Calculated properties

* hexagonal PbRh (space group #194), on the lattice of RhSn: PBEsol lowest optical-branch frequency at the BZ center (negative for an imaginary mode) 123.0 cm⁻¹
* orthorhombic Ga (space group #64), +1% biaxial strain in the (100) plane: PBEsol (remark: doubtful: the k-mesh, or the interpolation on it, may be too coarse) lowest optical-branch frequency at the BZ center (negative for an imaginary mode) 74.59 cm⁻¹
* Li2O (space group Pn-3m): PBEsol lowest optical-branch frequency at the BZ center (negative for an imaginary mode) -87.38 cm⁻¹
* orthorhombic IrMoO₅ (space group #38): PET-OMat-S (machine-learned potential) lowest optical-branch frequency at the BZ center (negative for an imaginary mode) 59.03 cm⁻¹
* tetragonal MgPb (space group #123), +3.6% biaxial strain in the (001) plane: LDA (remark: doubtful) lowest optical-branch frequency at the BZ center (negative for an imaginary mode) 157.1 cm⁻¹
* orthorhombic BaCaHf₂O₆ (space group #38): LDA lowest optical-branch frequency at the BZ center (negative for an imaginary mode) -98.42 cm⁻¹
* MgCdS2 (space group R3m), -2% biaxial strain in the (0001) plane: PBEsol lowest optical-branch frequency at the BZ center (negative for an imaginary mode) 55.07 cm⁻¹
* SiGe (space group Pmm2), +3% biaxial strain in the (001) plane, other dimensions held: GFN1-xTB (tight binding) lowest optical-branch frequency at the BZ center (negative for an imaginary mode) 64.46 cm⁻¹